Computed values

According to HSE06 on r2SCAN geometries, a Zn atom (bonded to 4 O; 3.86 Å from the defect) at an O vacancy holding one H (charge -1; as H on metal; the missing O was bonded to 2 In and 2 Zn; nearest metals In at 1.5 Å, In at 2.1 Å, Zn at 2.5 Å, Zn at 2.6 Å and Ga at 3.9 Å) in low-density amorphous InGaZnO4 (5.24 g/cm³) (remark: such values missed their lab check; a learned potential made the glass; metals trap two of the electrons, and in HSE06 such forms are almost never as stable as charge +1) has a quadrupole coupling C_Q of ⁶⁷Zn of -8.8 MHz.